Calculated properties

With SCAN, we obtain for In8P7N in P3m1 (remark: doubtful: it includes the strain energy of another functional's geometry) a mixing enthalpy with respect to P63mc InN and P63mc InP of 49.03 meV atom⁻¹.